{"formula": "Al₄Ga₂Ba", "sg": "Cmmm, orthorhombic", "xc": "MGGAC", "remark": "doubtful", "electronic density of states near the Fermi level (within about 0.2 eV) [states/eV per atom]": 0.288}
{"formula": "(0001) WCa₃N₃ surface", "sg": "P6₃/m, hexagonal", "case": "10.0 Å film", "xc": "DFT-LDA", "electronic density of states near the Fermi level (within about 0.2 eV) [states/eV per atom]": 0.438}
{"formula": "Ni₂Fe₇", "case": "thin (0001)-oriented layer, about 7 Å thick ({111} on the underlying cubic axes), with Co for the outermost Fe", "xc": "optPBE-vdW", "electronic density of states near the Fermi level (within about 0.2 eV) [states/eV per atom]": 1.066, "near-EF spin polarization [%]": -72.40, "maximum spin magnetic moment on a single atom [Bohr magnetons]": 2.697}
{"formula": "FeMn₃", "case": "thin (0001)-oriented layer, about 12 Å thick ({0001} on the underlying hexagonal axes)", "xc": "mBEEF", "electronic density of states near the Fermi level (within about 0.2 eV) [states/eV per atom]": 0.988}
{"formula": "(110) NiPt₂Fe₃ surface", "sg": "P4/mmm, tetragonal", "case": "3.7 Å film", "xc": "HISS", "electronic density of states near the Fermi level (within about 0.2 eV) [states/eV per atom]": 0.230, "maximum spin magnetic moment on a single atom [Bohr magnetons]": 3.502}
{"formula": "HfZrBiSb", "sg": "P-3m1", "case": "(11-20) surface, 10.3 Å film", "xc": "r²SCAN", "electronic density of states near the Fermi level (within about 0.2 eV) [states/eV per atom]": 0.614}
{"formula": "(100) RuCr₄ surface", "sg": "I4/m, tetragonal", "case": "9.6 Å film", "xc": "GGA-PBEsol", "electronic density of states near the Fermi level (within about 0.2 eV) [states/eV per atom]": 1.066}
{"formula": "Mo2P3As", "sg": "Cm", "case": "(010) surface, 6.3 Å film", "xc": "DFT-LDA", "electronic density of states near the Fermi level (within about 0.2 eV) [states/eV per atom]": 0.840}
{"formula": "(110) Pt₈Mg surface", "sg": "I4/mmm, tetragonal", "case": "5.9 Å film", "xc": "r²SCAN", "electronic density of states near the Fermi level (within about 0.2 eV) [states/eV per atom]": 1.224}
{"formula": "MgScZr2", "case": "(110) film, about 9 Å thick, with Cd for the outermost Mg", "xc": "HSE", "electronic density of states near the Fermi level (within about 0.2 eV) [states/eV per atom]": 1.021}
{"formula": "Ga₄Pt₂Y₃", "sg": "C2/m, monoclinic", "xc": "mTASK", "electronic density of states near the Fermi level (within about 0.2 eV) [states/eV per atom]": 0.252}
{"formula": "(100) CrB-type MoB surface", "case": "7.8 Å film", "xc": "r2SCAN+SOC", "electronic density of states near the Fermi level (within about 0.2 eV) [states/eV per atom]": 0.592}
{"formula": "Hf2CN", "sg": "P4/nmm", "case": "(110) surface, 9.1 Å film", "xc": "HSE", "electronic density of states near the Fermi level (within about 0.2 eV) [states/eV per atom]": 0.117}
{"formula": "(010) PtTa₅ surface", "sg": "Cmmm, orthorhombic", "case": "6.7 Å film", "xc": "HSE", "electronic density of states near the Fermi level (within about 0.2 eV) [states/eV per atom]": 0.976}
{"formula": "Au3Bi5Sb", "sg": "P31m", "xc": "optPBE-vdW", "electronic density of states near the Fermi level (within about 0.2 eV) [states/eV per atom]": 0.477}
{"formula": "ZrSc₂N₃", "sg": "P-3m1, trigonal", "xc": "optB88-vdW", "electronic density of states near the Fermi level (within about 0.2 eV) [states/eV per atom]": 0.177}
{"formula": "(10-10) SnMn surface", "sg": "P6/mmm, hexagonal", "case": "16.9 Å film", "xc": "HSE", "electronic density of states near the Fermi level (within about 0.2 eV) [states/eV per atom]": 0.398, "near-EF spin polarization [%]": -19.82, "maximum spin magnetic moment on a single atom [Bohr magnetons]": 4.168}
{"formula": "Ti6MoCo5", "sg": "Immm", "case": "(001) surface, 6.3 Å film", "xc": "GGA-PBEsol", "remark": "doubtful", "electronic density of states near the Fermi level (within about 0.2 eV) [states/eV per atom]": 0.764}
{"formula": "Ti2SiAsTe2", "sg": "P-4m2", "case": "sheet, 2 layers", "xc": "rVV10", "electronic density of states near the Fermi level (within about 0.2 eV) [states/eV per atom]": 0.367}
{"formula": "(100) WV₉ surface", "sg": "P2₁/m, monoclinic", "case": "14.0 Å film", "xc": "GGA-PBEsol", "electronic density of states near the Fermi level (within about 0.2 eV) [states/eV per atom]": 1.401}
{"formula": "NbTa₂Si₂", "sg": "P4/mbm, tetragonal", "xc": "r²SCAN", "electronic density of states near the Fermi level (within about 0.2 eV) [states/eV per atom]": 0.566}
{"formula": "NiNbZrSi₂", "sg": "C2/m, monoclinic", "xc": "optB88-vdW", "electronic density of states near the Fermi level (within about 0.2 eV) [states/eV per atom]": 0.506}
{"formula": "ZrAg4", "case": "(110) film, about 14 Å thick ({210} on the underlying cubic axes), with Cu for the outermost Ag", "xc": "vdW-DF-cx", "electronic density of states near the Fermi level (within about 0.2 eV) [states/eV per atom]": 0.467}
{"formula": "(001) In₂ZnSc surface", "sg": "Cmcm, orthorhombic", "case": "5.0 Å film", "xc": "HSE", "remark": "doubtful", "electronic density of states near the Fermi level (within about 0.2 eV) [states/eV per atom]": 0.540}
{"formula": "(111) ZnCu₃ surface", "sg": "Pm-3m, cubic", "case": "4.2 Å film", "xc": "AM05", "remark": "doubtful: the k-mesh, or the interpolation on it, may be too coarse", "electronic density of states near the Fermi level (within about 0.2 eV) [states/eV per atom]": 0.342}
{"formula": "Rh8Ni", "sg": "I4/mmm", "case": "(110) surface, 5.6 Å film", "xc": "GGA-PBEsol", "electronic density of states near the Fermi level (within about 0.2 eV) [states/eV per atom]": 1.620}
{"formula": "(001) Te surface", "sg": "Pm-3m, cubic", "case": "13.0 Å film", "xc": "mBEEF", "electronic density of states near the Fermi level (within about 0.2 eV) [states/eV per atom]": 0.524}
{"formula": "Y2C electride", "sg": "R-3m", "case": "(10-11) surface, 15.2 Å film", "xc": "GGA-PBEsol", "electronic density of states near the Fermi level (within about 0.2 eV) [states/eV per atom]": 0.950}
{"formula": "(100) NiTiSi₂ surface", "sg": "P4/nmm, tetragonal", "case": "10.7 Å film", "xc": "vdW-DF", "electronic density of states near the Fermi level (within about 0.2 eV) [states/eV per atom]": 0.724}
{"formula": "MnV₂Ti", "sg": "Immm, orthorhombic", "xc": "r²SCAN", "electronic density of states near the Fermi level (within about 0.2 eV) [states/eV per atom]": 0.997, "⟨vF⟩ [10⁵ m/s]": 2.941, "G_VRH [GPa]": 46.72, "Young's modulus E in the Hill approximation [GPa]": 129.6, "polycrystalline Poisson's ratio ν (Hill average)": 0.387, "isotropic aggregate VP [km s⁻¹]": 6.269}
{"formula": "RuTi₂Si₂", "case": "thin (100)-oriented layer, about 9 Å thick (on the ordered crystal's own axes), with Hf for the outermost Ti", "xc": "HSE", "electronic density of states near the Fermi level (within about 0.2 eV) [states/eV per atom]": 0.395}
{"formula": "Ni₅Mg", "case": "thin (010)-oriented layer, about 11 Å thick", "xc": "PBEsol+SOC", "electronic density of states near the Fermi level (within about 0.2 eV) [states/eV per atom]": 1.407, "maximum spin magnetic moment on a single atom [Bohr magnetons]": 0.548, "largest magnitude of the atomic orbital moment μL [Bohr magnetons]": 0.082}